Within TM, Hf2NbTe6 (space group C2/m) is found to have an electronic density of states near the Fermi level (within about 0.2 eV) of 0.501 states/eV per atom. Within DFT (PBEsol), CoRu2Sb (space group #225) is found to have a lattice parameter a of 6.100 Å, a ρ_calc of 11.20 g/cm³, a mean nearest-neighbour distance of 2.641 Å, a minimum first-shell distance around Ru of 2.641 Å and a longest Ru bond length in the first coordination shell of 2.641 Å. Within r²SCAN+D3(BJ), Ge2S3H2 (space group R-3) (+1.5% biaxial strain in the (0001) plane, other dimensions held) is found to have a ΔE vs. the undeformed cell of 0.526 meV/atom and an average in-plane stress (σxx + σyy)/2 (tensile > 0) of 0.396 GPa. Within HSE06+D3(BJ), Ti2SiBiTe2 (space group P-4m2) is found to have an elastic tensor component C33 of 227.0 GPa, an elastic tensor component C44 of 52.49 GPa and a Poisson's ratio (Voigt–Reuss–Hill average) of 0.287.